Computed values

Q: What does HSE06+D3(BJ) give for a substitutional Br impurity at the Te site (site 4 of 9) in InSb5Te9 (#8) (11.1% Br substitution)?
A: The calculated energy gap between occupied and unoccupied states is 0.000 eV.

Task: estimate the HSE06+D3(BJ) result for a sheet of TiSnS3Se (Cm) (1 layer).
Answer: calculated bandgap 0.47 eV

Task: estimate the HSE result for a substitutional Se impurity at the P site in a sheet of CaPS3 (1 of 6 replaced) (remark: doubtful: the cell's symmetry or starting geometry may have kept it from a lower structure).
Answer: IP 6.40 eV

Q: What does r²SCAN give for Co3Fe2Pt4Mn (#10)?
A: The magnetic moment is 1.73 Bohr magnetons per atom.

Task: estimate the GGA-PBEsol result for a substitutional Zn impurity at the Ga site (next to 4 Sb) in Ga7P2As2Sb3 (#1) (1 of 14 replaced).
Answer: calculated energy gap between occupied and unoccupied states 0.000 eV

Q: What does AM05 give for a NbVO4(001) slab (#12) (12.5 Å thick)?
A: The average DOS within approximately ±0.2 eV of the Fermi level is 0.571 states/eV per atom, the spin polarization P close to the Fermi level is 99.68 % and the largest local magnetic moment (spin contribution) is 1.775 μB.

Task: estimate the r²SCAN result for an Ag2AuPt(010) slab (#12) (4.2 Å thick).
Answer: average nearest-neighbour interatomic distance 2.764 Å, slab thickness between the outermost nuclei 2.867 Å and shortest interatomic distance 2.520 Å

Task: estimate the HISS result for a HgTl2Se2(010) slab (#55) (22.8 Å thick).
Answer: IP 5.68 eV

Task: estimate the HSE result for neutral Re on the Se site (site 4 of 4) in ReWNb2Se8 (#25) (24-atom supercell).
Answer: average DOS within approximately ±0.4 eV of the Fermi level 0.184 states/eV per atom, spin polarization P close to the Fermi level 7.80 %, cell spin magnetic moment 0.783 μB and largest local magnetic moment (spin contribution) 0.452 μB

Task: estimate the HSE03 result for a thin film exposing the (0001) face of Cr3N2 (~7 Å thick, outermost N replaced by P).
Answer: calculated bandgap 0.00 eV

Q: What does r²SCAN give for HfTaAu (P4/nmm)?
A: The volume per atom is 18.9 Å³ per atom.

Task: estimate the HSE06@PBE result for the (11-20) surface of Zn3S2Se (P3m1) (3.9 Å film).
Answer: calculated bandgap 3.83 eV